Crystal  System  Theory  Remark  Result
decomposition of chemisorbed or physisorbed TiCl₃ to surface-bound TiCl₂ and Cl on Si/Ti-terminated Ti₅Si₃(0001)  -  r²SCAN+rVV10//rev-vdW-DF2  this method puts whole depositions too far uphill; run without spin, with rev-vdW-DF2's change with spin added; the program warned about an electronic state  reaction energy (each species adsorbed separately) -0.56 eV
bare Rh(111)  reaction NH2* → NH* + H* (ligand's decomposition on a metal; following NH3 → NH2* + H), 0.99 nm² cell  r²SCAN+rVV10  not checked against measurements; r2SCAN+rVV10's magnetism here may be an artefact  reaction energy -0.22 eV
loss of one O atom from adsorbed HCOOH to the Ru(0001) surface, leaving CHOH* and O*, at an oxygen precoverage of 5.9 atoms per nm²  lateral cell area: 1.02 nm²  rev-vdW-DF2  not checked against measurements  reaction energy (each species adsorbed separately) 0.25 eV
bare InN(0001)-2×2 surface with In adatoms  reaction Zn(C2H5)2(g) → ZnC2H5* + C2H5* (dissociative adsorption; ZnC2H5 goes to the In rest atom and C2H5 to the In adatom) at an adatom and the nearest rest atom (bare In and bare In), lateral cell area of 1.30 nm²  r²SCAN+rVV10  not checked against measurements  reaction energy (from the separated reactants to the product) -1.72 eV
the reaction N2H4* + Cl* → NH2NH* + HCl* on Mo(321) precovered with 7.2 Cl per nm²  1.11 nm² cell  rev-vdW-DF2  not checked against measurements  reaction energy (each species adsorbed separately) 1.50 eV
amorphous SiO2 with 4.1 F per nm²  etch step (*O)SiF3 + H(g) → *O• + SiHF3(g) (H• breaking the last Si-O back bond, from the Si side; once the site has reacted with 2 HF), at a site where one Si atom starts bonded to F at 1.56, F at 1.57, F at 1.57, O at 1.60 Å, 1.45 nm² cell  HSE06-D3(BJ)//r²SCAN+rVV10  not checked against measurements; one patch of a glass that a learned potential made; one site of one small amorphous model; other bonds change too; the surface is metastable, as it has a lower form  reaction energy (from the separated reactants to the separated products) 2.26 eV; reaction energy (from the separated reactants to the adsorbed products, before desorption) 1.78 eV; desorption energy of the gaseous product 0.48 eV
cleavage of hydrogen from surface-bound CH₃N(CH₂)CH₂, with CH₃N(CH)CH₂ and H both staying adsorbed, on NiAl(100) terminated by aluminum  -  rev-vdW-DF2  not checked against measurements  reaction energy (each species adsorbed separately) -0.04 eV
Ge(001)-(2×1):H surface, apart from the reacting sites  reaction Ge2H6(g) → GeH3* + GeH3* (dissociative adsorption; GeH3 goes to the B atom and GeH3 to the Ge atom) at the two atoms of one dimer (bare Ge and bare B), lateral cell area of 2.56 nm²  HSE06-D3(BJ)//r²SCAN+rVV10  not checked against measurements; other bonds change too; the product isn't quite the equation's  reaction energy (from the separated reactants to the product) -1.02 eV
amorphous ZrO2  reaction Zr-O + H2S → Zr-SH + H-O of one molecule with one Zr-O bond, mean over 3 typical bonds  rev-vdW-DF2 on r²SCAN+rVV10 geometries  the same calculation in r2SCAN+rVV10 missed its lab check on reaction energies; a learned potential made the glass; the search is unsure in glasses with a metal; many such bonds gave no path; at some sites the attacked bond doesn't fully break  reaction energy (from the free gas and the empty glass, negative if favourable) 1.29 eV
the reaction Ni(tmeda)(C2H5)Cl* → Ni(tmeda)Cl* + C2H5* on Al-terminated Ni2Al3(10-11)  tmeda: tetramethylethylenediamine  RPBE//rev-vdW-DF2  this method puts whole depositions too far uphill; a bond is so stretched that an adsorbate may be little more than its pieces; a pose with a barely broken bond is lower  reaction energy (each species adsorbed separately) -1.47 eV
the reaction Hf(NH3)F3* → Hf(NH2)F3* + H* on Hf/N-terminated HfN(100)  -  RPBE//rev-vdW-DF2  this method puts whole depositions too far uphill  reaction energy (each species adsorbed separately) -1.34 eV
the reaction HfF4* + SiI3* → HfF3* + SiFI3* on Si-terminated HfSi(210) (axes b < c < a)  -  RPBE//rev-vdW-DF2  this method puts whole depositions too far uphill; an adsorbate has partly split  reaction energy (each species adsorbed separately) 0.70 eV